Q: What does HSE06 give for Ga4Mn3ReSi4 (#107) (remark: doubtful: it includes the strain energy of another functional's geometry)?
A: The energy of mixing from ReGaSi and MnGaSi in the P4/nmm structure is 12.27 meV/atom.

Task: estimate the r2SCAN result for Ru2AlSi (Fm-3m).
Answer: lattice constant a 5.869 Å, density 8.451 g/cm³, mean distance to the nearest neighbour 2.541 Å, shortest distance from Ru to its first shell of neighbours 2.541 Å and longest distance from Ru to its first shell of neighbours 2.541 Å

Q: What does BEEF-vdW give for HfZrSnC (P-6m2)?
A: The calculated band gap is 0.00 eV.

Q: What does PBEsol give for ZrRuFePb (F-43m)?
A: The calculated band gap is 0.00 eV.

Q: What does HSE06 give for Nb2NiO6 (#12)?
A: The density is 5.184 g/cm³, the mean distance to the nearest neighbour is 1.858 Å, the lattice constant a is 9.780 Å, the lattice constant b is 3.725 Å, the lattice constant c is 6.590 Å and the β of the conventional cell is 114.7 °.

Task: estimate the r2SCAN result for cubic Hf3N4.
Answer: lowest optical phonon at the zone centre (negative if imaginary) 91.56 cm⁻¹

Task: estimate the SG4 result for AlB3N4 (#115) (+2.4% biaxial strain in the (001) plane).
Answer: energy relative to the unstrained cell 15.67 meV/atom and mean in-plane stress, positive in tension 15.02 GPa

Task: estimate the LDA result for CSn3 (#164).
Answer: volume 22.7 Å³ per atom

Task: estimate the r²SCAN+D3(BJ) result for vacancy-ordered double perovskite Cl6Rb2Sn (#225) (-2% uniaxial strain along [001]).
Answer: static dielectric constant 5.9

Task: estimate the r2SCAN result for F6Li2Pb (#162) (remark: doubtful).
Answer: hole mass (harmonic mean over directions) 5.516 m_e

Q: What does HSE06 give for Ag2GeTe4Zn (#82)?
A: The volume is 30.8 Å³ per atom.

Task: estimate the PBEsol result for HfP2Rh2Zr (#160).
Answer: formation energy -1.07 eV per atom

Task: estimate the LDA result for WSTe (Pm).
Answer: calculated band gap 0.92 eV

Task: estimate the PBEsol result for MgS2Se4Zn5 (#8) (-1.5% uniaxial strain along [001]).
Answer: energy relative to the unstrained cell 1.533 meV/atom and uniaxial stress, positive in tension -1.490 GPa

Task: estimate the LDA result for B2 AlNi (remark: without LO-TO splitting).
Answer: highest zone-center phonon 308 cm⁻¹

Task: estimate the HSE06 result for F6KTa (#148).
Answer: calculated band gap 8.69 eV

Task: estimate the r2SCAN result for AgPdPtSb (#216).
Answer: formation energy -0.22 eV per atom

Q: What does HSEsol give for Ti2Pt2NiCuAl2 (P-4m2) (-3% uniaxial strain along [001])?
A: The volume is 13.7 Å³ per atom.

Task: estimate the optB88-vdW result for BiGaO3 (#161).
Answer: calculated band gap 3.18 eV

Q: What does LDA give for Zr2Cu2GaAl (P-6m2) (on the lattice of Zr2Pt2GaAl)?
A: The density of states within about 0.2 eV of the Fermi level is 0.739 states/eV per atom.

Task: estimate the LDA result for CaY2O4 (Fd-3m).
Answer: volume 15.2 Å³ per atom

Task: estimate the r2SCAN result for LaScMo10 (I4/mmm).
Answer: density of states within about 0.4 eV of the Fermi level 0.715 states/eV per atom, highest zone-centre vibration of the computed cell 260.3 cm⁻¹ and energy of mixing from ScMo5 and LaMo5 in the P4/mmm structure 12.13 meV/atom

Task: estimate the HSE12+SOC result for CaGaSi (#47).
Answer: density of states within about 0.2 eV of the Fermi level 0.266 states/eV per atom

Task: estimate the MACE-MPA-0 (machine-learned potential) result for Co4Cu5 (#139).
Answer: formation energy 0.15 eV per atom